Simulation summary

HgPbSeTe in #160 / PET-OMat-S (machine-learned potential) (remark: without LO-TO splitting) / highest Γ-point phonon frequency 132 cm^-1
CoPtNi<sub>2</sub>Al<sub>4</sub> in #107 / PET-OMat-S (machine-learned potential) (remark: without LO-TO splitting) / highest Γ-point phonon frequency 350 cm^-1
TaNi in Pm-3m / EAM (force field) (remark: without LO-TO splitting) / highest Γ-point phonon frequency 225 cm^-1
C<sub>38</sub>H<sub>22</sub> in #14 / rVV10 (remark: doubtful: the cell isn't fully relaxed; without LO-TO splitting) / highest Γ-point phonon frequency 3132 cm^-1